Computed values

Q: What does HSE06 give for Pb<sub>3</sub>ZnSTe<sub>3</sub> (No. 160)?
A: The theoretical minimum direct band gap is 1.659 eV, the directional harmonic mean hole mass ⟨1/m<sub>h</sub>*⟩⁻¹ is 0.444 m_0, the shear modulus (VRH average) is 3.81 GPa, the polycrystalline Young's modulus (Hill) is 10.92 GPa, the elastic constant C<sub>11</sub> is 36.42 GPa and the elastic constant C<sub>12</sub> is 17.97 GPa.